Simulation summary

1. rutile cell of 16 TiO2 formula units with substitution of 1 Ca for Ti and 2 F for O, lowest in energy of the arrangements tried, relaxed to σij = 0, P1 space group, indexed on the ideal rutile cell with a ≤ b: PBEsol (remark: the same calculation in PBEsol on the r2SCAN+rVV10 structure missed its lab check; the rutile cell can't hold a distortion that may lower it) ion-clamped dielectric constant in the a direction 6.46, high-frequency dielectric constant along b 6.43, optical permittivity ε∞ along c 7.61
2. reaction Ru(dmbd)(CO)3* → Ru(CH3C(CH)C(CH2)CH3)(CO)3* + H* on Ru(0001) precovered with 7.5 O per nm², 1.59 nm² cell, dmbd: 2,3-dimethylbutadiene: r²SCAN+rVV10//rev-vdW-DF2 (remark: the same calculation in rev-vdW-DF2 missed its lab check on clean surfaces' barriers) ETS − E(gas-phase reactant) -1.90 eV
3. bare Cu(111), ordered monolayer of the thiol C8H18S (R-SH → RS* + ½ H2, R = octyl), 5.21 molecules per nm², 2 per cell: BEEF-vdW on rev-vdW-DF2 geometries (remark: not checked against measurements; without the metal adatoms that real thiolates bind) average reaction energy per adsorbate (uncoated surface and gas as reference, negative = favourable) -1.11 eV
4. m-ZrO2 (space group P21/c) with substitutional Y at 3.12% and Ga at 3.12% of cation sites plus charge-compensating vacancies at 1.56% of O sites, fully relaxed Zr30YGaO63 supercell, one special quasi-random structure: HSE06 (remark: not checked against measurements) theoretical band gap Eg (counting any defect levels) 5.32 eV